First-principles data

1. tetragonal TlCu2InSe4 (I-4): r²SCAN+rVV10 volume per atom 25 Å^3/atom
2. triclinic ordered Hf0.75Zr0.25O2 (P1): r²SCAN volume per atom 11 Å^3/atom
3. tetragonal BaAgSF (P4/nmm): HSE volume per atom 21 Å^3/atom
4. monoclinic Sb2C6AsF9 (Pm): r²SCAN+rVV10 volume per atom 14 Å^3/atom